amorphous-phase HfO$_2$, θ(F) = 6.7 nm⁻², reaction Hf* + 4 F* + 2 Si(CH3)3(OCH3)(g) → Hf vacancy + HfF2(OCH3)2(g) + 2 SiF(CH3)3(g) at a top Hf atom (originally bonded to 5 F and 1 O), 1.19 nm² supercell by RPBE//r2SCAN+rVV10 (remark: r2SCAN+rVV10 missed its lab check on which materials etch; one patch of a glass that a learned potential made; the surface is metastable, as it has a lower form) => ΔE$_{overall}$ per atom removed 1.20 eV
amorphous-phase Al$_2$O$_3$, θ(F) = 7.2 nm⁻², reaction Al* + 3 F* + Zn(C2H5)2(g) → Al vacancy + AlF2(C2H5)(g) + ZnF(C2H5)(g) at a top Al atom (originally bonded to 2 O and 2 F), 1.11 nm² supercell by RPBE//r2SCAN+rVV10 (remark: r2SCAN+rVV10 missed its lab check on which materials etch; one patch of a glass that a learned potential made; the surface is metastable, as it has a lower form) => ΔE$_{overall}$ per atom removed 2.22 eV
five-coordinate site of α-AlF$_3$(01-12), reaction Al* + 3 F* + 3 SiBr4(g) → Al vacancy + AlBr3(g) + 3 SiFBr3(g) at a top Al atom (originally bonded to 5 F), 1.92 nm² supercell by rev-vdW-DF2//r2SCAN+rVV10 (remark: r2SCAN+rVV10 missed its lab check on which materials etch) => ΔE$_{overall}$ per atom removed 4.05 eV
crystalline MgCl$_2$ [R-3m], etch reaction MgCl2(s) + NH3(g) → MgCl2(NH3)(g) by HSE06-D3(BJ)//r2SCAN+rVV10 (remark: only r2SCAN+rVV10 has a lab check's verdict) => ΔE$_{overall}$ per atom removed 1.49 eV
fluorinated β-Ga2O3(010), with 11.6 F per nm², reaction Ga* + 3 F* + 3 H(Me2amd)(g) → Ga vacancy + Ga(Me2amd)3(g) + 3 HF(g) (Me2amd = N,N'-dimethylacetamidinate) at a top Ga atom (originally bonded to 3 F and 2 O), 1.37 nm² cell by r2SCAN+rVV10 (remark: this method missed its lab check on which materials etch; the surface is metastable, as it has a lower form) => ΔE$_{overall}$ per atom removed 5.04 eV
ScF3(100) at its fivefold site, reaction Sc* + 3 F* + 2 CH3OH(g) → Sc vacancy + ScF(OCH3)2(g) + 2 HF(g) at a top Sc atom (originally bonded to 5 F), 1.62 nm² cell by rev-vdW-DF2//r2SCAN+rVV10 (remark: r2SCAN+rVV10 missed its lab check on which materials etch; the vacancy's form may be peculiar to r2SCAN+rVV10) => ΔE$_{overall}$ per atom removed 6.02 eV
fluorinated wz-ZnO(10-10), 11.9 F nm⁻², reaction Zn* + 2 F* + pyridine(g) → Zn vacancy + ZnF2(py)(g) (py = pyridine) at a top Zn atom (originally bonded to 4 F and 1 O), 1.34 nm² supercell by HSE06-D3(BJ)//r2SCAN+rVV10 (remark: not checked against measurements; the surface is metastable, as it has a lower form) => ΔE$_{overall}$ per atom removed 1.46 eV
adatom-bearing Co(0001), reaction Co* + Htfac(g) → Co(tfac)(g) + 0.5 H2(g) (tfac = trifluoroacetylacetonate) at the added Co atom (originally bonded to 3 Co), 1.31 nm² supercell by r2SCAN+rVV10 (remark: not checked against measurements) => ΔE$_{overall}$ per atom removed 1.92 eV